Simulation summary

| formula | symmetry | method | remark | result | experiment |
|---|---|---|---|---|---|
| AlGaP (93.75% Al)/AlAsP (68.75% P) heterojunction, pseudomorphic on GaP(110) | - | HSE06 + SOC | - | electron barrier from the first layer into the second -0.049 eV; hole barrier from the first layer into the second -0.268 eV; calculated first layer's gap 2.192 eV; calculated second layer's gap 1.875 eV | - |
| PtTeSe/WSSe bilayer | - | r2SCAN+rVV10 | - | binding energy 16.26 meV/Å²; spacing 3.473 Å; interface dipole 0.15 eV | - |
| P-4m2 AlInP2(100) [zincblende (110)] on F-43m SiGe(110) | - | r2SCAN+rVV10 | - | work of separation 2.56 J/m²; shortest distance across 2.28 Å; interface dipole -0.32 eV | - |
| CoAl$_2$O$_4$ (110) [Fd$\bar{3}$m]/LaGaO$_3$ (100) [Pnma] heterointerface | - | r2SCAN+rVV10 with HSE06 band edges | - | valence offset (film less substrate) 1.68 eV; conduction offset (film less substrate) 1.27 eV | - |
| amorphous Hf0.9B0.1O1.95 on GaN | - | r2SCAN with hybrid band edges | a learned potential made the glass | hole barrier 0.943 eV | - |
| GaAs/GaAsSb (25% Sb) heterojunction, pseudomorphic on GaAs(110) | - | HSE06 + SOC | - | electron barrier from the first layer into the second 0.060 eV; hole barrier from the first layer into the second -0.405 eV; calculated first layer's gap 1.304 eV; calculated second layer's gap 0.959 eV | - |
| Hf (0001) [P6$_3$/mmc] on an InGaN$_2$ (010) [Pmc2$_1$] [wurtzite (10-10)] substrate | - | r2SCAN+rVV10 | - | shortest distance across 2.03 Å; interface dipole 0.18 eV | - |
| In/AlGaN$_2$ (10$\bar{1}$0) | - | r2SCAN | - | interface energy 1.46 J/m² | - |
| KNbO$_3$/SrSnO$_3$ heterojunction, pseudomorphic on KTaO$_3$(001) | - | a dielectric-dependent hybrid + SOC | this method failed a lab check: barrier for electrons | electron barrier from the first layer into the second 0.975 eV | - |
| InP | F-43m | r2SCAN | a coarse k-mesh leaves it low | electronic permittivity 9.2 | electronic permittivity 9.61 (300 K) |
| AgInTe$_2$ (001) [I$\bar{4}$2d]/KAs (001) [P2$_1$2$_1$2$_1$] heterointerface | - | r2SCAN+rVV10 with HSE06 band edges | - | valence offset (film less substrate) -0.53 eV; conduction offset (film less substrate) -1.08 eV | - |
| ZrGe$_2$ (010) [Cmcm] on a Hf$_5$Si$_3$ (10$\bar{1}$0) [P6$_3$/mcm] substrate | - | r2SCAN+rVV10 | - | work of separation 4.11 J/m²; shortest distance across 2.77 Å; contact potential 1.49 eV | - |
| Sr$_5$Ge$_3$/β-Ga$_2$O$_3$ (100) | - | r2SCAN | - | interface energy -2.36 J/m² | - |
| GdB$_6$/AlGaSb$_2$ (110) | - | r2SCAN with HSE06 band edges | this method failed its lab check; 4f levels left out | electron barrier 0.47 eV; hole barrier 0.38 eV | - |
| Ag$_2$O (110) [Pn$\bar{3}$m]/GaAs (110) [F$\bar{4}$3m] heterointerface | - | r2SCAN+rVV10 with HSE06 band edges | - | valence offset (film less substrate) -0.80 eV; conduction offset (film less substrate) -1.07 eV | - |
| LaOs$_2$/Si (111) | - | r2SCAN | - | interface energy -0.89 J/m² | - |